transition-state theory on r2SCAN+rVV10 (no better than guessing on published processes) predicts that the initial uptake of tetrakis(ethylmethylamido)hafnium after the inhibitor bis(dimethylamino)dimethylsilane (100 Pa; a layer with a one-molecule gap in each cell wherever it stays) on bare W(110) as against amorphous SiO2 with 4.1 × 10¹⁴ OH/cm² (precursor partial pressure 10 Pa) (remark: this method missed its lab check on sticking probabilities; first steps on ideal surfaces, not a film's selectivity; one patch of a glass that a learned potential made; the slab has a lower form; this approach missed its lab check on selectivity; uptake on SiO2 may be too high) has a log10 of the uptake rate ratio of W(110) to SiO2 at 150 °C of 0.6, a log10 of the uptake rate ratio of W(110) to SiO2 at 250 °C of 1.8 and a log10 of the uptake rate ratio of W(110) to SiO2 at 350 °C of 2.6.